{"compound": "clean Mo(110)", "system": "C atom (bonded to H and 2 N, and to 2 Mo of the surface) of intact adsorbed 1,2,4-triazole, coverage 0.89 per nm²", "method": "r²SCAN ΔSCF on r²SCAN+rVV10 geometries", "remark": "not checked against measurements", "core-level C 1s binding-energy shift (relative to C bonded to H and 2 N in gaseous triazole, 1.32 and 1.34 Å from its heavy neighbours, after adding the adsorbate-free surface's work function) [eV]": -2.32, "initial-state part of the C 1s shift (relative to C bonded to H and 2 N in gaseous triazole, 1.32 and 1.34 Å from its heavy neighbours, after adding the adsorbate-free surface's work function) [eV]": 1.17, "final-state (screening) part of the C 1s shift (relative to C bonded to H and 2 N in gaseous triazole, 1.32 and 1.34 Å from its heavy neighbours, after adding the adsorbate-free surface's work function) [eV]": -3.49}
{"compound": "a-SiO2 functionalized with OH at 4.1 groups/nm²", "system": "C atom (bonded to 3 H and Al; one of 2 alike) of intact adsorbed AlHMe2, coverage 0.69 per nm²", "method": "PBEsol ΔSCF on r²SCAN+rVV10 geometries", "remark": "not checked against measurements; one small patch, and a learned potential made the glass; the surface is metastable, as it has a lower form; at best metastable, as a reacted form is lower", "core-level C 1s binding-energy shift (relative to C bonded to 3 H and Al in gaseous AlHMe2) [eV]": -1.31}
{"compound": "Ru(0001), with a quarter layer of O in hcp hollows (2×2)", "system": "C atom (in C2H5; bonded to 3 H and C) of reacted RuCpEt(CO)2 (split into C7H5O2Ru (on Ru) and C2H5 (on Ru)), coverage 0.99 per nm²", "method": "RPBE ΔSCF on r²SCAN+rVV10 geometries", "remark": "not checked against measurements; other products may be lower", "core-level C 1s binding-energy shift (relative to C bonded to 3 H and C in gaseous RuCpEt(CO)2, after adding the adsorbate-free surface's work function) [eV]": -0.82}
{"compound": "Ir(111) with one fcc-bound O atom per four top-layer Ir atoms (2×2 periodicity)", "system": "C atom (in C4H10Al; bonded to 3 H and C; one of 2 alike) of reacted AlEt3 (split into C4H10Al (on Ir and O) and C2H5 (on O)), coverage 0.98 per nm²", "method": "r²SCAN ΔSCF on r²SCAN+rVV10 geometries", "remark": "not checked against measurements; other products may be lower", "core-level C 1s binding-energy shift (relative to C bonded to 3 H and C in gaseous AlEt3, after adding the adsorbate-free surface's work function) [eV]": -0.70, "initial-state part of the C 1s shift (relative to C bonded to 3 H and C in gaseous AlEt3, after adding the adsorbate-free surface's work function) [eV]": 1.04, "final-state (screening) part of the C 1s shift (relative to C bonded to 3 H and C in gaseous AlEt3, after adding the adsorbate-free surface's work function) [eV]": -1.74}
{"compound": "β-silicon nitride", "system": "substitutional C impurity at the N site, charge -1, on the N site with 3 Si at 1.73 to 1.74 Å, atom: C with 3 Si at 1.73 to 1.74 Å, part of the defect", "method": "HSE06 ΔSCF on r²SCAN geometries", "remark": "such values missed their lab check", "core-level C 1s binding-energy shift (relative to C on Si's site at charge 0) [eV]": -9.15}
{"compound": "clean surface of Al2O3 in the amorphous phase", "system": "C atom (bonded to 3 H and Al; one of 2 alike) of intact adsorbed AlMe2Cl, coverage 0.90 per nm²", "method": "HSE06 ΔSCF on r²SCAN+rVV10 geometries", "remark": "not checked against measurements; one small patch, and a learned potential made the glass; at best metastable, as a reacted form is lower", "core-level C 1s binding-energy shift (relative to C bonded to 3 H and Al in gaseous AlMe2Cl) [eV]": -1.04}
{"compound": "clean Rh(111)", "system": "C atom (in CO; bonded to O, and to 3 Rh of the surface) of the adsorbed product of the step Ru(dmbd)(CO)3 → Ru(dmbd)(CO)2* + CO* (dmbd = 2,3-dimethylbutadiene), coverage 1.01 per nm²", "method": "RPBE ΔSCF on r²SCAN+rVV10 geometries", "remark": "not checked against measurements; the product may have lower forms", "core-level C 1s binding-energy shift (relative to C bonded to O and Ru in gaseous Ru(dmbd)(CO)3, after adding the adsorbate-free surface's work function) [eV]": -2.50}
{"compound": "monoclinic hafnia", "system": "defect pair of a substitutional C impurity at the O site and a substitutional C impurity at the O site, charge +2, on the O site with 3 Hf at 2.04 to 2.14 Å, atom: C with 1 C at 1.25 Å and 3 Hf at 2.34 to 2.76 Å, part of the defect", "method": "r²SCAN ΔSCF", "remark": "such values missed their lab check", "core-level C 1s binding-energy shift (relative to interstitial C at charge +4) [eV]": -7.77, "initial-state part of the C 1s shift (relative to interstitial C at charge +4) [eV]": -6.84, "final-state (screening) part of the C 1s shift (relative to interstitial C at charge +4) [eV]": -0.93}